First-principles data

Task: estimate the r2SCAN result for a vacancy of Cd next to a vacancy of Te in zinc-blende CdTe [F-43m] (charge +2) (remark: such values missed their lab check, which had only other elements).
Answer: mean initial-state Te 3d binding energy shift of 2 atoms at 3.1 Å from the defect centre, relative to the pristine crystal 0.95 eV, initial-state ΔBE(Te 3d) vs. defect-free crystal (single atom at r = 3.3 Å from defect center) -0.08 eV, mean initial-state Cd 3d binding energy shift of 3 atoms at 4.2 Å from the defect centre, relative to the pristine crystal 0.85 eV, cadmium 3d initial-state chemical shift in binding energy, referenced to the perfect lattice and averaged over the 2 atoms in the lower-valued of 2 distinct sets lying 4.8 Å from the centre of the defect 0.26 eV, cadmium 3d initial-state chemical shift in binding energy, referenced to the perfect lattice and averaged over the 2 atoms in the higher-valued of 2 distinct sets lying 4.8 Å from the centre of the defect 0.42 eV and initial-state Te 3d core-level binding-energy shift relative to the perfect crystal (single atom 4.9 Å from the defect center, lower value of the 2 inequivalent sites at that distance) 0.55 eV